Simulation summary

compound; space group; case; theory; calculated band gap [eV]
W2GaC; R3m; with the lattice vectors of Nb2GaC; DFT-HSE06; 0.00
AgTaO3; C2/m; -; M08-SO; 6.14